Computed values

compound & symmetry & case & functional & remark & result \\
\hline
wurtzite AlN & P63mc & Be on Al's site next to Be on Al's site, charge -1, spin 1/2, about Cs symmetry, nucleus: Al with 4 N at 1.87 to 1.91 Å, 1.88 Å from the atom with the most spin, mean of 2 alike & HSE06 & - & e²qQ/h of ²⁷Al 4.34 MHz; electric field gradient asymmetry parameter 0.66; net unpaired spin inside the atomic Voronoi polyhedron 0.001 electrons; atomic s spin population ρs (PAW sphere) -0.003 electrons; spin-up minus spin-down p occupation in the atom's PAW sphere -0.005 electrons; d-orbital spin population in the atom's PAW sphere 0.004 electrons \\
theta-Al2O3 & C2/m & N_O-H_i pair, charge -1, spin 1/2, on the O site with 3 Al at a mean 1.83 Å, about Cs symmetry, nucleus: Al with 6 O at 1.78 to 2.03 Å, 4.69 Å from the atom with the most spin & DD-PBE0 on HSE06 geometries & this charge is never the stable one & e²qQ/h of ²⁷Al -8.92 MHz; net unpaired spin inside the atomic Voronoi polyhedron 0.013 electrons \\